Computed values

Task: estimate the r2SCAN+rVV10 result for the 155Gd Mössbauer spectrum of Gd2GeAt2 (P-3m1).
Answer: isomer shift δ at the Gd site referred to a source embedded in SmPd₃ 0.51 mm/s and e²qQ for Gd 0.00 mm/s

Task: estimate the r2SCAN result for Gd-155 Moessbauer spectrometry of ReGdH₉ (P6₃/mmc).
Answer: isomer shift δ at the Gd site referred to a source embedded in SmPd₃ 0.89 mm/s, e²qQ for Gd -7.08 mm/s, V_zz(Gd) -16.1 ×10²¹ V/m² and electric field gradient asymmetry η at the gadolinium nucleus 0.08

Q: What does r2SCAN give for the 155Gd Mössbauer spectrum of GdPdSbO6 (P312)?
A: The isomer shift δ at the Gd site referred to a source embedded in SmPd₃ is 0.53 mm/s, the e²qQ for Gd is -4.24 mm/s, the V_zz(Gd) is -9.63 ×10²¹ V/m² and the electric field gradient asymmetry η at the gadolinium nucleus is 0.00.

Q: What does r2SCAN give for the 155Gd Mössbauer spectrum of GdBi3Cr4O12 (Pm)?
A: The isomer shift δ at the Gd site referred to a source embedded in SmPd₃ is 0.56 mm/s, the e²qQ for Gd is -5.04 mm/s, the V_zz(Gd) is -11.5 ×10²¹ V/m² and the electric field gradient asymmetry η at the gadolinium nucleus is 0.45.

Q: What does r2SCAN give for Gd-155 Moessbauer spectrometry of IrGdBN (P4/nmm)?
A: The isomer shift δ at the Gd site referred to a source embedded in SmPd₃ is 0.55 mm/s, the e²qQ for Gd is -10.05 mm/s, the V_zz(Gd) is -22.8 ×10²¹ V/m² and the electric field gradient asymmetry η at the gadolinium nucleus is 0.00.

Task: estimate the r2SCAN result for Gd-155 Moessbauer spectrometry of GdSb₃O₉ (P2₁/m).
Answer: isomer shift δ at the Gd site referred to a source embedded in SmPd₃ 0.56 mm/s, e²qQ for Gd 4.26 mm/s, V_zz(Gd) 9.68 ×10²¹ V/m² and electric field gradient asymmetry η at the gadolinium nucleus 0.71

Task: estimate the r2SCAN result for the 155Gd Mössbauer spectrum of NaEuGdH6 (P3).
Answer: isomer shift δ at the Gd site referred to a source embedded in SmPd₃ 0.47 mm/s, e²qQ for Gd -4.08 mm/s, V_zz(Gd) -9.26 ×10²¹ V/m² and electric field gradient asymmetry η at the gadolinium nucleus 0.00

Q: What does r2SCAN give for Gd-155 Moessbauer spectrometry of W₂YGdSi₂C (Cm)?
A: The isomer shift δ at the Gd site referred to a source embedded in SmPd₃ is 0.50 mm/s, the e²qQ for Gd is 1.92 mm/s, the V_zz(Gd) is 4.37 ×10²¹ V/m² and the electric field gradient asymmetry η at the gadolinium nucleus is 0.20.

Q: What does r2SCAN give for Gd-155 Moessbauer spectrometry of BiGdO₄ (P2₁/c)?
A: The isomer shift δ at the Gd site referred to a source embedded in SmPd₃ is 0.53 mm/s, the e²qQ for Gd is 4.70 mm/s, the V_zz(Gd) is 10.7 ×10²¹ V/m² and the electric field gradient asymmetry η at the gadolinium nucleus is 0.66.

Task: estimate the r2SCAN+rVV10 result for Gd-155 Moessbauer spectrometry of Gd₂SiI₂ (P3̄m1).
Answer: isomer shift δ at the Gd site referred to a source embedded in SmPd₃ 0.51 mm/s, e²qQ for Gd 0.06 mm/s, V_zz(Gd) 0.132 ×10²¹ V/m² and electric field gradient asymmetry η at the gadolinium nucleus 0.70

Task: estimate the r2SCAN result for Gd-155 Moessbauer spectrometry of GdRb₂F₅ (Pnma).
Answer: isomer shift δ at the Gd site referred to a source embedded in SmPd₃ 0.58 mm/s, e²qQ for Gd -4.89 mm/s, V_zz(Gd) -11.1 ×10²¹ V/m² and electric field gradient asymmetry η at the gadolinium nucleus 0.34

Q: What does r2SCAN give for Gd-155 Moessbauer spectrometry of Al₂CuGd (Cmmm)?
A: The isomer shift δ at the Gd site referred to a source embedded in SmPd₃ is 0.48 mm/s, the e²qQ for Gd is 2.23 mm/s, the V_zz(Gd) is 5.06 ×10²¹ V/m² and the electric field gradient asymmetry η at the gadolinium nucleus is 0.40.